First-principles data

Compound & Symmetry & Functional & Atomic volume [Å^3/atom] \\
\hline
Na2MoF6 & P-31m & r2SCAN+U & 13.4 \\